Relaxed structures from a DFT study of Ge on Si's site at the 90° Shockley partial in Si (Fd-3m)

They can include metastable forms and reference structures, such as a clean host or a free molecule. Learned potentials proposed many of the starting structures, and made any amorphous part.

The defect in the dipole's cell (GeSi575, charge -2, net moment 2 μB), relaxed in r2SCAN:
576
Lattice="18.8433 -18.9121 -0.0004 21.0148 18.9121 -0.0003 0 0 15.3992" pbc="T T T"
Si 16.454 -12.99 0.046
Si 23.085 -12.989 0.043
Si 18.67 -12.202 0.038
Si 25.258 -12.155 0.035
Si 11.931 -9.845 0.033
Si 14.168 -9.046 -0.001
Si 9.707 -5.785 0.046
Si 30.716 5.832 0.045
Si 32.95 6.671 0.05
Si 26.259 9.061 0.001
Si 28.496 9.862 0.033
Si 15.169 12.169 0.036
Si 21.756 12.214 0.04
Si 17.343 13.001 0.043
Si 23.972 13.002 0.048
Si 21.01 -16.15 0.1
Si 16.554 -15.35 0.089
Si 7.478 -6.652 0.051
Si 9.7 -3.369 0.067
Si 31.777 -2.879 0.125
Si 5.069 -2.745 0.107
Si 35.357 2.756 0.104
Si 8.653 2.897 0.127
Ge 30.72 3.377 0.069
Si 4.343 3.571 0.1
Si 17.242 15.353 0.098
Si 23.873 15.361 0.091
Si 19.419 16.163 0.1
Si 37.947 -0.391 0.184
Si 2.485 0.404 0.188
Si 35.691 0.401 0.249
Si 4.741 -0.389 0.254
Si 31.328 -0.599 0.52
Si 9.098 0.618 0.528
Si 29.061 -0.603 1.443
Si 11.367 0.623 1.431
Si 15.752 -0.399 1.694
Si 24.666 0.41 1.702
Si 26.367 -5.916 1.845
Si 26.428 -3.577 1.807
Si 13.151 -3.476 1.824
Si 19.894 -3.54 1.828
Si 28.644 -2.888 1.788
Si 15.448 -2.743 1.819
Si 22.127 -2.73 1.818
Si 22.408 -0.381 1.76
Si 18.009 0.394 1.756
Si 18.295 2.742 1.817
Si 24.968 2.755 1.825
Si 11.784 2.907 1.784
Si 27.263 3.486 1.832
Si 13.999 3.592 1.803
Si 20.528 3.553 1.829
Si 14.06 5.931 1.843
Si 15.291 -9.841 1.929
Si 21.945 -9.841 1.917
Si 28.521 -9.796 1.865
Si 17.522 -9.056 1.917
Si 24.141 -9.032 1.906
Si 30.737 -6.784 1.861
Si 17.555 -6.693 1.875
Si 24.16 -6.687 1.866
Si 13.084 -5.855 1.879
Si 19.785 -5.899 1.867
Si 20.639 5.911 1.868
Si 27.339 5.866 1.881
Si 16.266 6.701 1.866
Si 22.869 6.705 1.877
Si 9.69 6.799 1.86
Si 16.285 9.045 1.907
Si 22.903 9.067 1.918
Si 11.906 9.811 1.865
Si 18.482 9.854 1.918
Si 25.134 9.852 1.93
Si 17.695 -16.141 2.022
Si 19.893 -15.349 2.016
Si 13.089 -13.018 1.981
Si 19.787 -12.993 1.969
Si 15.315 -12.211 1.965
Si 21.984 -12.196 1.962
Si 10.813 -9.023 1.959
Si 10.828 -6.62 1.96
Si 32.917 -5.979 1.966
Si 6.322 -5.882 1.982
Si 32.856 -3.647 2.038
Si 6.249 -3.51 2.019
Si 34.988 -2.76 2.034
Si 8.47 -2.646 2.028
Si 5.442 2.771 2.035
Si 34.185 3.521 2.021
Si 7.572 3.662 2.039
Si 7.511 5.994 1.967
Si 29.594 6.639 1.963
Si 29.609 9.04 1.961
Si 18.443 12.208 1.962
Si 25.11 12.222 1.967
Si 20.641 13.005 1.97
Si 20.535 15.361 2.017
Si 22.733 16.154 2.024
Si 1.413 -0.397 2.106
Si 39.018 0.41 2.104
Si 31.975 2.644 2.056
Si 34.626 -0.413 2.197
Si 5.809 0.423 2.203
Si 8.09 -0.308 2.388
Si 32.345 0.308 2.387
Si 12.384 -0.306 3.426
Si 28.038 0.317 3.435
Si 25.744 -0.389 3.604
Si 14.676 0.402 3.595
Si 29.646 -3.741 3.738
Si 23.195 -3.524 3.746
Si 18.807 -2.75 3.749
Si 25.417 -2.732 3.724
Si 12.029 -2.647 3.741
Si 19.084 -0.4 3.688
Si 21.332 0.414 3.69
Si 15.008 2.745 3.72
Si 28.395 2.658 3.744
Si 17.229 3.537 3.745
Si 10.78 3.756 3.735
Si 18.636 -9.842 3.847
Si 25.225 -9.821 3.836
Si 14.165 -9.05 3.849
Si 20.85 -9.046 3.837
Si 27.422 -9.045 3.792
Si 14.195 -6.67 3.808
Si 20.879 -6.687 3.796
Si 27.422 -6.724 3.774
Si 29.642 -6.047 3.775
Si 16.447 -5.903 3.795
Si 23.093 -5.881 3.786
Si 16.55 -3.542 3.751
Si 21.612 2.762 3.752
Si 23.869 3.554 3.755
Si 17.333 5.893 3.786
Si 23.976 5.915 3.797
Si 10.784 6.062 3.773
Si 13.004 6.739 3.772
Si 19.546 6.7 3.797
Si 26.228 6.681 3.811
Si 13.005 9.06 3.792
Si 19.576 9.058 3.838
Si 15.202 9.834 3.836
Si 21.79 9.854 3.848
Si 21.01 -16.15 3.95
Si 16.558 -15.349 3.941
Si 16.455 -12.99 3.896
Si 23.085 -12.989 3.893
Si 18.67 -12.202 3.888
Si 25.258 -12.155 3.885
Si 11.928 -9.85 3.882
Si 7.477 -6.65 3.902
Si 9.707 -5.785 3.897
Si 9.7 -3.369 3.917
Si 30.726 3.378 3.923
Si 4.343 3.571 3.949
Si 30.718 5.795 3.896
Si 32.947 6.663 3.9
Si 26.259 9.061 3.851
Si 28.495 9.865 3.884
Si 15.169 12.169 3.885
Si 21.756 12.214 3.889
Si 17.343 13.002 3.894
Si 23.972 13.002 3.898
Si 17.242 15.354 3.949
Si 23.873 15.361 3.941
Si 19.419 16.163 3.95
Si 31.775 -2.885 3.977
Si 5.069 -2.745 3.957
Si 37.948 -0.391 4.034
Si 2.485 0.404 4.037
Si 35.363 2.758 3.957
Si 8.653 2.897 3.977
Si 4.74 -0.389 4.104
Si 35.692 0.402 4.1
Si 31.326 -0.607 4.371
Si 9.098 0.618 4.378
Si 29.059 -0.606 5.293
Si 11.366 0.623 5.281
Si 15.751 -0.4 5.544
Si 28.643 -2.89 5.638
Si 22.409 -0.38 5.609
Si 18.009 0.394 5.607
Si 24.667 0.411 5.552
Si 11.783 2.907 5.634
Si 28.521 -9.796 5.715
Si 30.736 -6.784 5.711
Si 17.555 -6.693 5.725
Si 24.16 -6.688 5.716
Si 13.083 -5.856 5.729
Si 19.786 -5.898 5.716
Si 26.366 -5.917 5.695
Si 26.427 -3.578 5.657
Si 13.15 -3.477 5.674
Si 19.895 -3.54 5.678
Si 15.447 -2.743 5.669
Si 22.128 -2.729 5.667
Si 18.295 2.742 5.667
Si 24.974 2.754 5.673
Si 27.273 3.486 5.677
Si 13.999 3.592 5.653
Si 20.527 3.553 5.68
Si 14.06 5.931 5.693
Si 20.639 5.911 5.718
Si 27.34 5.865 5.73
Si 16.266 6.701 5.715
Si 22.87 6.705 5.727
Si 9.69 6.799 5.71
Si 11.906 9.811 5.715
Si 13.089 -13.02 5.83
Si 19.787 -12.993 5.819
Si 15.316 -12.211 5.815
Si 21.984 -12.196 5.811
Si 15.291 -9.841 5.778
Si 21.945 -9.841 5.767
Si 17.521 -9.055 5.766
Si 10.813 -9.025 5.808
Si 24.141 -9.032 5.756
Si 10.828 -6.621 5.809
Si 32.917 -5.98 5.816
Si 6.321 -5.881 5.832
Si 7.511 5.994 5.816
Si 29.596 6.63 5.809
Si 16.285 9.045 5.756
Si 29.61 9.034 5.808
Si 22.903 9.067 5.768
Si 18.481 9.854 5.768
Si 25.134 9.852 5.78
Si 18.443 12.208 5.813
Si 25.11 12.222 5.817
Si 20.641 13.005 5.82
Si 17.698 -16.141 5.873
Si 19.894 -15.348 5.867
Si 32.856 -3.649 5.888
Si 6.249 -3.509 5.869
Si 34.986 -2.757 5.883
Si 8.47 -2.645 5.878
Si 31.956 2.656 5.879
Si 5.442 2.771 5.885
Si 34.177 3.52 5.866
Si 7.572 3.662 5.889
Si 20.535 15.361 5.867
Si 22.733 16.154 5.874
Si 1.414 -0.397 5.956
Si 34.622 -0.408 6.047
Si 39.02 0.411 5.954
Si 5.808 0.423 6.053
Si 8.09 -0.308 6.238
Si 32.339 0.317 6.231
Si 12.384 -0.306 7.275
Si 28.036 0.316 7.286
Si 14.676 0.402 7.445
Si 19.085 -0.401 7.538
Si 25.744 -0.387 7.454
Si 21.334 0.413 7.539
Si 27.422 -9.045 7.642
Si 20.879 -6.687 7.646
Si 27.422 -6.724 7.624
Si 29.642 -6.046 7.625
Si 16.447 -5.904 7.645
Si 23.093 -5.88 7.636
Si 29.646 -3.74 7.588
Si 16.549 -3.542 7.6
Si 23.195 -3.523 7.596
Si 18.807 -2.75 7.599
Si 25.418 -2.732 7.574
Si 12.028 -2.648 7.591
Si 15.007 2.746 7.57
Si 28.394 2.657 7.595
Si 21.615 2.763 7.6
Si 17.229 3.537 7.594
Si 23.873 3.554 7.603
Si 10.78 3.756 7.584
Si 17.332 5.894 7.635
Si 23.976 5.915 7.647
Si 10.784 6.062 7.623
Si 13.004 6.738 7.622
Si 19.546 6.7 7.647
Si 13.005 9.059 7.642
Si 16.455 -12.99 7.746
Si 23.085 -12.989 7.743
Si 18.67 -12.202 7.738
Si 25.258 -12.155 7.735
Si 11.927 -9.852 7.732
Si 18.635 -9.842 7.696
Si 25.225 -9.82 7.686
Si 14.165 -9.05 7.699
Si 20.85 -9.046 7.687
Si 14.196 -6.671 7.658
Si 9.707 -5.785 7.746
Si 30.716 5.795 7.745
Si 26.229 6.681 7.66
Si 32.946 6.662 7.749
Si 19.576 9.058 7.688
Si 26.259 9.06 7.701
Si 15.202 9.834 7.686
Si 21.79 9.854 7.698
Si 28.496 9.861 7.732
Si 15.169 12.168 7.736
Si 21.756 12.214 7.739
Si 17.342 13.002 7.743
Si 23.971 13.002 7.748
Si 21.012 -16.15 7.799
Si 16.555 -15.349 7.789
Si 7.478 -6.653 7.751
Si 9.7 -3.37 7.767
Si 31.775 -2.883 7.825
Si 5.069 -2.744 7.806
Si 35.358 2.758 7.804
Si 8.652 2.897 7.827
Si 30.725 3.379 7.765
Si 4.344 3.571 7.799
Si 17.241 15.355 7.798
Si 23.873 15.361 7.791
Si 19.418 16.163 7.799
Si 37.947 -0.391 7.883
Si 2.485 0.405 7.887
Si 35.691 0.402 7.948
Si 4.741 -0.389 7.954
Si 31.327 -0.603 8.219
Si 9.098 0.618 8.228
Si 29.061 -0.605 9.144
Si 11.366 0.623 9.131
Si 15.751 -0.399 9.393
Si 24.668 0.411 9.401
Si 26.367 -5.917 9.545
Si 26.428 -3.577 9.506
Si 13.151 -3.476 9.524
Si 19.894 -3.54 9.527
Si 28.644 -2.89 9.488
Si 15.448 -2.743 9.519
Si 22.127 -2.729 9.517
Si 22.409 -0.381 9.459
Si 18.009 0.394 9.456
Si 18.294 2.742 9.516
Si 24.975 2.755 9.522
Si 11.783 2.907 9.484
Si 27.273 3.486 9.527
Si 13.999 3.592 9.503
Si 20.527 3.553 9.527
Si 14.06 5.931 9.543
Si 15.29 -9.841 9.628
Si 21.945 -9.841 9.616
Si 28.521 -9.796 9.565
Si 17.521 -9.056 9.616
Si 24.141 -9.032 9.606
Si 30.736 -6.784 9.561
Si 17.555 -6.693 9.574
Si 24.16 -6.687 9.565
Si 13.083 -5.855 9.578
Si 19.785 -5.899 9.566
Si 20.639 5.911 9.567
Si 27.34 5.865 9.581
Si 16.266 6.701 9.565
Si 22.869 6.705 9.576
Si 9.69 6.799 9.56
Si 16.285 9.045 9.607
Si 22.903 9.067 9.618
Si 11.906 9.811 9.565
Si 18.481 9.854 9.617
Si 25.134 9.852 9.629
Si 17.698 -16.141 9.72
Si 19.895 -15.348 9.715
Si 13.089 -13.02 9.68
Si 19.787 -12.993 9.669
Si 15.315 -12.212 9.665
Si 21.984 -12.195 9.661
Si 10.813 -9.025 9.658
Si 10.828 -6.621 9.659
Si 32.917 -5.98 9.666
Si 6.321 -5.881 9.68
Si 32.856 -3.648 9.737
Si 6.249 -3.509 9.718
Si 34.986 -2.757 9.733
Si 8.47 -2.645 9.728
Si 31.956 2.655 9.722
Si 5.442 2.771 9.735
Si 34.177 3.52 9.716
Si 7.572 3.662 9.739
Si 7.511 5.994 9.666
Si 29.597 6.63 9.659
Si 29.611 9.034 9.658
Si 18.443 12.208 9.662
Si 25.11 12.222 9.667
Si 20.641 13.005 9.67
Si 20.535 15.361 9.716
Si 22.733 16.154 9.723
Si 1.413 -0.397 9.806
Si 39.019 0.41 9.803
Si 34.622 -0.408 9.896
Si 5.809 0.423 9.903
Si 8.09 -0.308 10.088
Si 32.34 0.318 10.08
Si 12.384 -0.306 11.125
Si 28.036 0.316 11.135
Si 25.743 -0.389 11.304
Si 14.676 0.402 11.294
Si 29.646 -3.742 11.438
Si 16.55 -3.542 11.45
Si 23.195 -3.524 11.446
Si 18.807 -2.75 11.448
Si 25.417 -2.732 11.424
Si 12.029 -2.647 11.441
Si 19.084 -0.4 11.387
Si 21.332 0.414 11.389
Si 15.008 2.745 11.419
Si 28.395 2.658 11.444
Si 21.612 2.762 11.449
Si 17.229 3.537 11.444
Si 10.78 3.756 11.434
Si 18.636 -9.842 11.546
Si 25.225 -9.821 11.536
Si 14.165 -9.05 11.549
Si 20.85 -9.046 11.536
Si 27.422 -9.046 11.492
Si 14.195 -6.67 11.508
Si 20.879 -6.687 11.496
Si 27.422 -6.725 11.474
Si 29.642 -6.047 11.475
Si 16.447 -5.903 11.494
Si 23.093 -5.881 11.486
Si 23.869 3.554 11.45
Si 17.333 5.893 11.485
Si 23.976 5.915 11.496
Si 10.784 6.062 11.473
Si 13.004 6.739 11.472
Si 19.546 6.7 11.497
Si 26.228 6.681 11.51
Si 13.005 9.06 11.492
Si 19.576 9.058 11.537
Si 26.259 9.061 11.55
Si 15.202 9.834 11.536
Si 21.79 9.854 11.547
Si 21.01 -16.15 11.649
Si 16.558 -15.349 11.637
Si 16.455 -12.99 11.596
Si 23.085 -12.989 11.593
Si 18.67 -12.202 11.587
Si 25.258 -12.155 11.585
Si 11.928 -9.85 11.582
Si 7.478 -6.65 11.599
Si 9.707 -5.785 11.596
Si 9.7 -3.369 11.616
Si 30.727 3.378 11.609
Si 4.343 3.571 11.649
Si 30.718 5.794 11.596
Si 32.947 6.663 11.599
Si 28.495 9.864 11.58
Si 15.169 12.169 11.585
Si 21.756 12.214 11.589
Si 17.343 13.002 11.593
Si 23.972 13.002 11.597
Si 17.242 15.354 11.647
Si 23.873 15.361 11.641
Si 19.419 16.163 11.649
Si 31.775 -2.884 11.674
Si 5.069 -2.745 11.656
Si 37.947 -0.391 11.733
Si 2.485 0.404 11.737
Si 35.363 2.758 11.651
Si 8.653 2.897 11.677
Si 4.74 -0.389 11.803
Si 35.692 0.402 11.798
Si 31.326 -0.605 12.066
Si 9.098 0.618 12.078
Si 29.058 -0.606 12.993
Si 11.367 0.623 12.98
Si 15.751 -0.399 13.243
Si 28.643 -2.891 13.337
Si 22.408 -0.38 13.307
Si 18.009 0.394 13.306
Si 24.665 0.41 13.25
Si 11.784 2.907 13.334
Si 28.522 -9.795 13.415
Si 30.737 -6.784 13.411
Si 17.555 -6.693 13.424
Si 24.16 -6.688 13.415
Si 13.083 -5.855 13.428
Si 19.786 -5.898 13.416
Si 26.366 -5.918 13.394
Si 26.427 -3.578 13.356
Si 13.151 -3.476 13.374
Si 19.894 -3.54 13.377
Si 15.447 -2.743 13.369
Si 22.127 -2.729 13.367
Si 18.296 2.742 13.366
Si 24.967 2.755 13.369
Si 27.263 3.487 13.371
Si 13.999 3.592 13.353
Si 20.528 3.553 13.378
Si 14.06 5.931 13.393
Si 20.639 5.911 13.417
Si 27.339 5.866 13.43
Si 16.266 6.701 13.415
Si 22.87 6.705 13.426
Si 9.69 6.8 13.41
Si 11.906 9.811 13.415
Si 13.089 -13.019 13.529
Si 19.787 -12.993 13.519
Si 15.316 -12.211 13.515
Si 21.984 -12.196 13.511
Si 15.291 -9.84 13.478
Si 21.945 -9.841 13.466
Si 17.522 -9.055 13.466
Si 10.814 -9.023 13.507
Si 24.141 -9.032 13.456
Si 10.828 -6.62 13.509
Si 32.917 -5.978 13.516
Si 6.322 -5.882 13.531
Si 31.974 2.644 13.548
Si 7.511 5.994 13.516
Si 29.594 6.639 13.504
Si 16.285 9.045 13.456
Si 29.609 9.04 13.505
Si 22.904 9.067 13.467
Si 18.482 9.854 13.467
Si 25.134 9.852 13.479
Si 18.443 12.208 13.512
Si 25.11 12.222 13.517
Si 20.641 13.005 13.52
Si 17.696 -16.142 13.571
Si 19.893 -15.349 13.566
Si 32.856 -3.647 13.587
Si 6.249 -3.509 13.569
Si 34.988 -2.759 13.582
Si 8.47 -2.646 13.578
Si 5.442 2.771 13.585
Si 34.184 3.521 13.561
Si 7.572 3.662 13.589
Si 20.535 15.361 13.566
Si 22.733 16.154 13.573
Si 1.413 -0.397 13.656
Si 34.624 -0.411 13.745
Si 39.019 0.41 13.653
Si 5.809 0.423 13.753
Si 8.09 -0.308 13.937
Si 32.344 0.312 13.925
Si 12.384 -0.306 14.975
Si 28.025 0.307 14.986
Si 14.676 0.402 15.144
Si 19.085 -0.401 15.238
Si 25.737 -0.393 15.153
Si 21.333 0.413 15.239
Si 27.423 -9.045 15.342
Si 20.878 -6.688 15.346
Si 27.423 -6.723 15.324
Si 29.643 -6.045 15.325
Si 16.448 -5.902 15.344
Si 23.092 -5.882 15.336
Si 29.648 -3.739 15.288
Si 16.55 -3.541 15.3
Si 23.193 -3.525 15.296
Si 18.807 -2.75 15.298
Si 25.414 -2.736 15.273
Si 12.029 -2.647 15.291
Si 28.353 2.645 15.293
Si 15.008 2.746 15.269
Si 21.614 2.763 15.3
Si 17.23 3.537 15.294
Si 23.871 3.554 15.303
Si 10.78 3.756 15.284
Si 17.333 5.894 15.335
Si 23.976 5.915 15.347
Si 10.785 6.062 15.323
Si 13.004 6.738 15.322
Si 19.546 6.7 15.347
Si 13.005 9.059 15.342
Si 18.635 -9.842 15.396
Si 25.225 -9.82 15.386
Si 20.849 -9.046 15.386
Si 14.197 -6.668 15.358
Si 26.228 6.681 15.36
Si 19.576 9.058 15.387
Si 15.202 9.834 15.386
Si 21.791 9.854 15.397
